Eu2CdZn (space group P4/mmm) / r²SCAN / shortest Eu–Zn distance: 3.24 Å / shortest Eu–Cd distance: 3.37 Å